Simulation summary

LiOH (space group Cmcm, #63) | PBE+D3 | calculated band gap 3.70 eV